Simulation summary

[DFT (r2SCAN)] LiInSiF6 [P312]: average atomic basin volume of lithium from Bader analysis = 2.9 Å^3, average atomic basin volume of indium from Bader analysis = 31.9 Å^3, average atomic basin volume of silicon from Bader analysis = 2.3 Å^3, average atomic basin volume of fluorine from Bader analysis = 14.9 Å^3
[DFT (r2SCAN)] CrNi₄Pt₇ [P1̄]: Cr atomic magnetic moment μ(Cr) = -3.07 Bohr magnetons
[DFT (r2SCAN)] Ba3Bi2WO9 [P-3c1]: number of 5d electrons per tungsten atom in filled states = 3.0, centroid of the occupied W 5d PDOS (E_VBM = 0) = -5.15 eV, number of 2p electrons per oxygen atom in filled states = 5.1, centroid of the occupied O 2p PDOS (E_VBM = 0) = -3.10 eV
[DFT (r2SCAN)] Sr3Zn2Al4 [P-6m2]: hyperbolic bandwidth = 0.00 eV, mean imaginary part of the interband dielectric function from 800 to 2500 nm = 24
[r2SCAN+rVV10] AgSnAsTe₃ [P2₁/m]: ∂Eg/∂p = -7.8 meV/GPa, theoretical derivative of the band gap with respect to ln V = 0.22 eV, inverse volume compressibility = 28.1 GPa
[DFT (r2SCAN)] Ca₃Ag₂Ge₃ [Cmcm]: average atomic basin volume of calcium from Bader analysis = 14.6 Å^3, average atomic basin volume of silver from Bader analysis = 24.9 Å^3, average atomic basin volume of germanium from Bader analysis = 28.7 Å^3
[r2SCAN+U] LiBa₄Pu₃O₁₂ [C2/m]: theoretical lowest direct bandgap = 1.55 eV, theoretical fundamental gap including spin–orbit effects = 1.57 eV
[hybrid DFT (HSE06)] GdPuBr6 [C2]: theoretical band gap = 3.4 eV
[DFT (r2SCAN)] Mg₃Ag₁₂Al [P4/mmm]: cell volume per atom = 17 Å^3/atom
[DFT (r2SCAN)] LaFeSi₂ [P1̄]: nearest-neighbour bond length d(Fe–Si) = 2.35 Å, nearest-neighbour bond length d(La–Si) = 3.06 Å
[DFT (r2SCAN)] Sr2ScPt3Ge4 [P-4m2]: resistivity–mean free path product along the worst axis = 33.9 ×10⁻¹⁶ Ω m²
[hybrid DFT (HSE06)] KSbO3-type Bi₃Ir₃O₁₁: magnitude of the largest Ir magnetic moment within atomic spheres = 0.47 Bohr magnetons, magnitude of the largest O magnetic moment within atomic spheres = 0.19 Bohr magnetons